tetragonal CuNbRu₂ [P4/mmm]; r2SCAN; a: 3.936 Å; lattice parameter c: 3.612 Å
orthorhombic Ag₃PSe₄ [Pmn2₁], Si_P defect, substituted fraction x = 1/4; r2SCAN; a: 7.945 Å; lattice constant b: 7.356 Å; lattice parameter c: 6.663 Å; mean distance between the dopant and its 4 nearest neighbours: 2.280 Å; relative change in volume per atom: -0.140 %
hexagonal GeHfPt [P6̄2m]; r2SCAN; a: 6.722 Å; lattice parameter c: 3.890 Å; volumetric mass density: 14.60 g/cm^3; average nearest-neighbor distance ⟨dNN⟩: 2.610 Å; closest atom–atom distance: 2.506 Å
D022 VPd3 [I4/mmm], Li substituting for Pd (site 2 of 2), 1 in 24; r2SCAN; a: 3.839 Å; lattice parameter c: 7.826 Å; mean distance between the dopant and its 12 nearest neighbours: 2.714 Å; relative change in volume per atom: -0.125 %
monoclinic Cd₂Cs₂OSe₂ [C2/m]; r2SCAN; a: 13.43 Å; lattice constant b: 4.380 Å; lattice parameter c: 8.281 Å
γ-AlTi, Cu_Al defect, substituted fraction x = 1/16; r2SCAN; a: 2.802 Å; lattice parameter c: 4.055 Å; mean distance between the dopant and its 12 nearest neighbours: 2.806 Å; relative change in volume per atom: -0.830 %
hexagonal GdInO₃, F_O defect (site 4 of 4), substituted fraction x = 1/18; PBEsol; a: 6.339 Å; lattice parameter c: 12.43 Å; mean distance between the dopant and its 4 nearest neighbours: 2.429 Å; relative change in volume per atom: 1.293 %
La3Cu2 [I4/mmm]; r2SCAN; a: 3.669 Å; lattice parameter c: 19.95 Å; volumetric mass density: 6.725 g/cm^3; average nearest-neighbor distance ⟨dNN⟩: 3.128 Å; closest atom–atom distance: 3.118 Å
cubic PtTi₃ [Pm3̄n], Ag_Ti defect, substituted fraction x = 1/24; r2SCAN; a: 5.024 Å; mean distance between the dopant and its 14 nearest neighbours: 2.938 Å; relative change in volume per atom: 0.112 %
Hf3Sn2S7Se3 [P3m1], Bi substituting for Se (site 1 of 3), 1 in 9; r2SCAN+D3(BJ); a: 3.687 Å; lattice parameter c: 30.69 Å; mean distance between the dopant and its 3 nearest neighbours: 2.790 Å; relative change in volume per atom: 2.100 %
orthorhombic Al₃CuRh₄ [Pmmm]; r2SCAN; a: 2.970 Å; lattice constant b: 4.192 Å; lattice parameter c: 8.383 Å
rhombohedral AlO₆Y₃ [R3̄]; r2SCAN; a: 9.248 Å; lattice parameter c: 10.57 Å